First-principles data

HfZrO₄ (space group Pc), substitutional C on the O site neighboring substitutional C on the O site, polar orthorhombic phase, Hf and Zr in alternate (001) planes, charge -1, spin 1/2, on the O site with 2 Hf and 2 Zr at a mean 2.19 Å and the O site with 2 Hf and 2 Zr at a mean 2.19 Å, about C1 symmetry, nucleus: Zr with 6 O at 2.04 to 2.76 Å and 2 C at 2.17 to 2.21 Å, 2.21 Å from the atom with the most spin by r²SCAN on HSE06 geometries (remark: hardly checked against measurements for such a metal; this charge is never the stable one; the isotropic part is numerically unsure by about 3 MHz; the isotropic part lacks core polarization; in a test radical the isotropic part was over 25% off the all-electron value) → isotropic ⁹¹Zr hyperfine coupling a 11.3 MHz
MgO (space group Fm3̄m), substitutional Ge on the Mg site, charge +1, spin 1/2, about Oh symmetry, nucleus: Ge with 6 O at 2.07 to 2.11 Å, part of the defect and with the most spin by PBEsol on HSE06 geometries (remark: this charge is never the stable one) → quadrupole coupling eQVzz/h of ⁷³Ge 0.00 MHz, net spin on the atom (in its Voronoi cell) 0.323 electrons
wurtzite AlN, substitutional Ca on the Al site neighboring substitutional Ti on the Al site, charge +1, spin 1/2, about C1 symmetry, nucleus: Al with 4 N at 1.85 to 1.90 Å, 1.9 Å from the atom with the most spin, the lower in isotropic coupling's size of 2 such by PBEsol on HSE06 geometries (remark: the isotropic part lacks core polarization) → isotropic ²⁷Al hyperfine coupling a -18.7 MHz, axial ²⁷Al hyperfine coupling b (A∥ = a + 2b) 0.46 MHz
F–Si(100)(2×1) with one Si–F bond per dimer atom, C atom (bonded to H, 2 C and Hf; one of 5 alike) of intact adsorbed HfCp(NMe2)3, coverage 0.85 per nm² by r²SCAN+rVV10 (remark: partly dissociated, with a bond stretched by over 18%; at best metastable, as a reacted form is lower) → bond length C-H 1.08 Å, shortest bond length C-C 1.41 Å, longest bond length C-C 1.42 Å, bond length C-Hf 2.53 Å, height above the adsorbate-free surface's top heavy atom 4.2 Å